Simulation summary

1. Ba2CuOsO6 [I4/mmm, #139]: DFT (r2SCAN) bulk modulus 122 GPa